Computed values

NiAg2Au8 (C2/m, No. 12) was studied in r²SCAN, where its sizes of spin moments (with spin-orbit coupling, Ni) equals 0.43 μB.
YZrFe2Ge2C (Cm, No. 8) was studied in r²SCAN, where its volume equals 15.6 Å³ per atom.
V4O5F7 (P1, No. 1) was studied in r²SCAN+U, where its energy of formation equals -2.76 eV per atom.
Within r²SCAN+rVV10 shifted to the HSE06 gap, C14H12ClNO2 (P-1) is found to have a refractive index at 589 nm (at 32° from c) of 1.61, a refractive index at 589 nm (at 9° from a) of 1.95 and a refractive index at 589 nm (at 45° from b) of 2.15.
Within r²SCAN+U shifted to the HSE06 gap, Ag2Mn2Fe(PO4)3 (C2, No. 5) is found to have a theoretical onset above band gap of 0.07 eV, an onset of direct absorption at 10 per μm of 5.12 eV, a direct absorption at 589 nm of 5.2 per μm and an efficiency of an ideal solar cell 0.5 μm thick by direct absorption of 23.3 %.
Cd2PdCl8 (C2/m) was studied in r²SCAN + spin-orbit coupling, where its valence spin splitting equals 0.00 meV, its valence spin splitting coefficient α equals 0.00 eV Å, its conduction spin splitting equals 0.00 meV and its conduction spin splitting coefficient α equals 0.00 eV Å.
Within r²SCAN+U, Ba2FeInO6 (P4/mmm, No. 123) is found to have a mean Bader basin volume (Ba) of 21.5 Å³, a mean Bader basin volume (Fe) of 7.1 Å³, a mean Bader basin volume (In) of 10.7 Å³ and a mean Bader basin volume (O) of 12.8 Å³.
Within HSE, EuMnPO (Pmc21, No. 26) is found to have a theoretical least direct gap of 0.36 eV.
Ti4GaSnC2 (P-6m2) was studied in r²SCAN, where its shear modulus equals 112 GPa, its Young's modulus equals 269 GPa, its Poisson ratio equals 0.20, its density equals 5.89 g/cm³, its hydrostatic bulk modulus equals 149 GPa and its universal anisotropy index equals 0.01.
Within r²SCAN, Ta2NiGe (P21/m, No. 11) is found to have an energy of formation of -0.35 eV per atom.
Within r²SCAN, MgPt6Bi (P4/mmm, No. 123) is found to have an absorption of a small sphere in water (400 to 700 nm) of 9.2 μm²/μm³ and an absorption of a small sphere in water (700 to 1350 nm) of 2.8 μm²/μm³.
Within HSE, Hf2N2S (P63/mmc) is found to have a theoretical least direct gap of 2.96 eV, a theoretical band gap with spin-orbit coupling of 1.76 eV and a theoretical least direct gap with spin-orbit coupling of 2.94 eV.
La2HfSe5 (Pnma) was studied in r²SCAN, where its quadrupole coupling size (Hf) equals 1034 MHz and its highest NQR line (Hf) equals 208 MHz.
La2PtGa (P21/m, No. 11) was studied in r²SCAN, where its theoretical band gap equals 0.00 eV.
Within r²SCAN shifted to the HSE06 gap, SrMg2MnSe4 (Cmcm) is found to have a refractive index at long wavelengths of 2.40, an electronic permittivity of 5.75, a refractive index at 589 nm of 2.55, a birefringence at long wavelengths of 0.017, a birefringence at 589 nm of 0.023 and a Abbe number of 12.
Within r²SCAN, La4NbN5 (I4, No. 79) is found to have a unscreened plasma energy of free electrons of 3.34 eV, a least unscreened plasma energy over polarisations of 3.04 eV, a lowest plasmon of 12.54 eV, a sunlight absorbed by an opaque piece of 65 %, a daylight through a 10 nm film of 76 % and a width of hyperbolic range of 0.00 eV.
Ta3RhPt2 (P4/mmm) was studied in r²SCAN, where its energy of formation equals -0.63 eV per atom.
Within HSE, K2GeSe2S (C2/m, No. 12) is found to have a theoretical band gap of 2.77 eV.
C5H3AgO3 (P21/c, No. 14) was studied in r²SCAN + spin-orbit coupling, where its valence spin splitting equals 0.00 meV, its valence spin splitting coefficient α equals 0.00 eV Å, its conduction spin splitting equals 0.00 meV and its conduction spin splitting coefficient α equals 0.00 eV Å.
FeCo5Ge3 (P63/mcm) was studied in r²SCAN, where its elastic constant (C11) equals 311 GPa, its elastic constant (C12) equals 168 GPa, its elastic constant (C13) equals 107 GPa, its elastic constant (C33) equals 315 GPa and its elastic constant (C44) equals 32.8 GPa.
Within r²SCAN, SrCa2Mg (P4/mmm, No. 123) is found to have a width of hyperbolic range of 0.00 eV and a mean interband ε2 from 800 to 2500 nm of 17.
TaVRu2 (P4/mmm, No. 123) was studied in r²SCAN, where its unscreened plasma energy of free electrons equals 5.61 eV, its least unscreened plasma energy over polarisations equals 4.65 eV, its lowest plasmon equals 10.30 eV, its sunlight absorbed by an opaque piece equals 38 %, its daylight through a 10 nm film equals 12 % and its width of hyperbolic range equals 0.00 eV.
Co3S4 (Fd-3m) was studied in r²SCAN shifted to the HSE06 gap, where its direct absorption at 589 nm equals 3.5 per μm and its efficiency of an ideal solar cell 0.5 μm thick by direct absorption equals 14.4 %.
monoclinic fergusonite-type HoNbO4 was studied in r²SCAN (remark: 4f levels left out), where its energy above hull equals 0.0 meV/atom and its density equals 7.35 g/cm³.